First-principles data

LaBN₂ (space group R3̄m) by DFT-PBEsol (remark: doubtful: two programs disagree under PBEsol) => lattice thermal conductivity along the c axis at 300 K 18.13 W/(m K)
zinc silicon nitride (ZnSiN₂) (space group R3̄m) by DFT-r2SCAN (remark: doubtful) => lattice thermal conductivity along the c axis at 300 K 6.626 W/(m K)
Al₃PAs₂ (space group I4̄m2), at 3 GPa by DFT-r2SCAN (remark: doubtful: two programs disagree under PBEsol) => lattice thermal conductivity along the c axis at 300 K 50.64 W/(m K)
Cd7Se5Te2 (space group R3m) by DFT-r2SCAN (remark: doubtful) => lattice thermal conductivity along the c axis at 300 K 4.185 W/(m K)
Sc3In3AlN7 (space group R3m) by DFT-r2SCAN (remark: doubtful) => lattice thermal conductivity along the c axis at 300 K 5.606 W/(m K)
ordered Sn₀.₅Ge₂.₅N₄ (space group F4̄3m), +0.8% biaxial strain in the (001) plane by DFT-PBEsol (remark: doubtful) => lattice thermal conductivity along the c axis at 300 K 30.85 W/(m K)
BTe (space group P3̄m1) by r²SCAN+D3(BJ) (remark: doubtful: two programs disagree under rev-vdW-DF2) => lattice thermal conductivity along the c axis at 300 K 2.185 W/(m K), mean lattice thermal conductivity at 300 K with a single isotope of each element 67.44 W/(m K)
ordered Sn₀.₂₅Si₀.₇₅ (space group P4̄m2) by DFT-r2SCAN (remark: doubtful) => lattice thermal conductivity along the c axis at 300 K 48.36 W/(m K)
ordered Ge₀.₂₅Si₀.₇₅ (space group P4̄m2) by DFT-PBEsol (remark: doubtful: two programs disagree under PBEsol) => lattice thermal conductivity along the c axis at 300 K 64.75 W/(m K) [experimental value: Ge0.25Si0.75 (alloy, amorphous): thermal conductivity 0.76 W/(m K) (298 K, cross-plane, sputtered film)]
ordered Cd₀.₂₅Hg₀.₃₇₅Zn₀.₃₇₅S (space group P3m1) by DFT-PBEsol (remark: doubtful) => lattice thermal conductivity along the c axis at 300 K 1.014 W/(m K)
Mg2ZnAs2 (space group P3m1) by DFT-r2SCAN (remark: doubtful: two programs disagree under PBEsol) => lattice thermal conductivity along the c axis at 300 K 1.246 W/(m K)
CdHgS2 (space group P3m1), 4 + 4 superlattice by DFT-PBEsol (remark: doubtful) => lattice thermal conductivity along the c axis at 300 K 1.621 W/(m K)